Q: What does r2SCAN give for an N dangling bond backed by two Si, with the N replaced by Se, near the interface of Si₃N₄ on polar Al₀.₂₅Ga₀.₇₅N (d = 3.3 Å into a-Si₃N₄ from the metal-polar (0001) Al₀.₂₅Ga₀.₇₅N interface (#1)) (remark: one site in one model; one charge is only metastable; the glass itself may hold the carrier; the carrier is trapped on other atoms nearby; the same calculation in HSE06 missed its lab check)?
A: The transition level above valence band of Al0.25Ga0.75N (+1/0) is 0.53 eV.

Task: estimate the r2SCAN result for interstitial H at the interfaces of SiO₂ on both polar surfaces of Al₀.₂₅Ga₀.₇₅N (2.6 Å into Al₀.₂₅Ga₀.₇₅N from interface 2, N face (0001̄) of Al₀.₂₅Ga₀.₇₅N against SiO₂, bonded to 1 N at charge +1 and to 3 Al at charge -1) (remark: one site in one model; a metastable level in HSE06; the H stays a proton, with its electrons on the stack's own atoms; its depth differs with its charge; the same calculation in HSE06 missed its lab check).
Answer: transition level above valence band of Al0.25Ga0.75N (0/-1) 1.88 eV

Q: What does TASK give for interstitial H near the Al₂O₃/Al₀.₂₅Ga₀.₇₅N(0001) interface (depth 5.1 Å in amorphous Al₂O₃ from interface 1 (Ga-polar (0001) Al₀.₂₅Ga₀.₇₅N/a-Al₂O₃), q = +1: bonded to 1 O, q = -1: bonded to 2 Al) (remark: one site in one model; its depth differs with its charge; the same calculation in HSE06 missed its lab check)?
A: The transition level above valence band of Al0.25Ga0.75N (+1/-1) is 2.67 eV.